crystal  symmetry  case  theory  result  observed
KAu₃S₂  P3̄m1  -  r²SCAN+rVV10  density 7.55 g/cm³; decomposition energy (negative if stable) 27 meV atom⁻¹; cohesive energy per atom 3.52 eV/atom  -
Al₂S₃  Cc  -  r2SCAN  density 2.34 g/cm³; cohesive energy per atom 4.44 eV/atom  Al2S3 (P61): cohesive energy 4.59 eV per atom (heats of formation); Al2S3 (hexagonal, P63mc): density 2.37 g/cm³
TlBiHg₂Te₄  P3̄m1  -  r²SCAN+rVV10  density 7.84 g/cm³; decomposition energy (negative if stable) 45 meV atom⁻¹; cohesive energy per atom 2.26 eV/atom  -
PbGeF₆  R3̄  -  r²SCAN+rVV10  density 6.67 g/cm³; decomposition energy (negative if stable) -99 meV atom⁻¹; cohesive energy per atom 4.29 eV/atom  -
Ra₂Mo₃As₃  P6̄m2  -  r²SCAN+rVV10  density 7.99 g/cm³; cohesive energy per atom 4.53 eV/atom; density of states at the Fermi level 0.122 per eV per atom  -
α-quartz GeO₂  -  -  r2SCAN  density 4.26 g/cm³; decomposition energy (negative if stable) 58 meV atom⁻¹; cohesive energy per atom 4.95 eV/atom  density 4.25 g/cm³ (hexagonal, 298 K), cohesive energy 4.9094 eV per atom (hexagonal, 0 K)
Cs2Hf2O5  C2/m  -  r²SCAN+rVV10  density 6.50 g/cm³; cohesive energy per atom 6.31 eV/atom  -
La₂Sb₃Te  P4mm  -  r2SCAN  density 6.78 g/cm³; decomposition energy (negative if stable) 102 meV atom⁻¹; cohesive energy per atom 4.12 eV/atom; density of states at the Fermi level 0.48 per eV per atom  -
paolovite (Pd₂Sn)  -  -  r2SCAN  density 10.91 g/cm³; decomposition energy (negative if stable) -12 meV atom⁻¹; cohesive energy per atom 4.35 eV/atom; density of states at the Fermi level 0.36 per eV per atom  density 11.08 g/cm³ (paolovite, calculated from cell, X-ray)
LiDyTi₂O₆  R3  -  r2SCAN  density 5.51 g/cm³; decomposition energy (negative if stable) 70 meV atom⁻¹  -
Mg₂SnSb₂  P3̄m1  -  r²SCAN+rVV10  density 4.86 g/cm³; cohesive energy per atom 2.82 eV/atom  -
TlTaSe₂  P6̄m2  -  r2SCAN  density 9.73 g/cm³; decomposition energy (negative if stable) -2 meV atom⁻¹; cohesive energy per atom 4.55 eV/atom; density of states at the Fermi level 0.40 per eV per atom  -
Li₃NbO₄  P2/c  non-spin-polarized  r²SCAN+U  density 3.97 g/cm³  -
YNiIn  P6̄2m  -  r2SCAN  density 7.26 g/cm³; decomposition energy (negative if stable) 3 meV atom⁻¹; cohesive energy per atom 4.27 eV/atom; density of states at the Fermi level 0.88 per eV per atom  -
FeRh₂Zn  Fm3̄m  -  r2SCAN  density 10.24 g/cm³; decomposition energy (negative if stable) -27 meV atom⁻¹; cohesive energy per atom 4.65 eV/atom; density of states at the Fermi level 0.37 per eV per atom  -
PdAg₄Cd₂In₂  Fmmm  -  r2SCAN  density 9.81 g/cm³; decomposition energy (negative if stable) 69 meV atom⁻¹; cohesive energy per atom 2.63 eV/atom; density of states at the Fermi level 0.24 per eV per atom  -
CsGaPb2  P4/mmm  -  r²SCAN+rVV10  density 5.96 g/cm³; decomposition energy (negative if stable) 112 meV atom⁻¹; cohesive energy per atom 2.65 eV/atom  -
KIrH₄  P4/mmm  -  r2SCAN  density 6.07 g/cm³; cohesive energy per atom 3.06 eV/atom; density of states at the Fermi level 0.04 per eV per atom  -
PdTl2  Fm-3m  -  r2SCAN  density 11.62 g/cm³; decomposition energy (negative if stable) 32 meV atom⁻¹; cohesive energy per atom 2.89 eV/atom; density of states at the Fermi level 0.37 per eV per atom  -
hexagonal LiI  -  -  PBEsol  density 3.50 g/cm³  LiI (Fm-3m): density 4.08 g/cm³ (theoretical density)
Sc2Sn7  Immm  -  r2SCAN  density 6.78 g/cm³; decomposition energy (negative if stable) 48 meV atom⁻¹; cohesive energy per atom 3.70 eV/atom; density of states at the Fermi level 0.40 per eV per atom  -
I-type YbIr₂Si₂  -  -  r2SCAN  density 12.47 g/cm³; cohesive energy per atom 6.23 eV/atom; density of states at the Fermi level 0.615 per eV per atom  -
YBi₂O₄I  P4/mmm  -  r²SCAN+rVV10  density 7.97 g/cm³; decomposition energy (negative if stable) -68 meV atom⁻¹; cohesive energy per atom 4.94 eV/atom  -
Hg₅O₂  P1̄  -  rVV10  density 11.62 g/cm³; density of states at the Fermi level 0.04 per eV per atom  -